Simulation summary

monoclinic HfMoO5 (C2/c, no. 15) by PBE -> formation energy -2.56 eV/atom
monoclinic Ca2Co2Si (C2/c, no. 15) by r2SCAN -> formation energy -0.14 eV/atom
monoclinic Ca3SnS5 (C2/m, no. 12) by r2SCAN -> formation energy -1.74 eV/atom
triclinic ordered W0.5Mo0.5Cl3 (P1, no. 1) by r²SCAN+rVV10 -> formation energy -1.15 eV/atom